{"formula": "Sr2Bi2Te5", "sg": "#164", "xc": "DFT-HSE06", "high-frequency dielectric constant ε∞": 11.5, "optical refractive index": 3.39, "birefringence magnitude": 0.683, "R (below Eg)": 0.296, "electronic polarizability volume [Å³ per formula unit]": 60.0}
{"formula": "beta-Li5AlO4", "case": "temp. 600 K", "xc": "DFT-r2SCAN", "cubic anharmonicity of the forces at classical thermal amplitudes as a percentage of the harmonic term": 27, "four-phonon scattering as a percentage of all scattering of heat-carrying phonons": 11, "Wigner coherence term as a percentage of total κL": 23}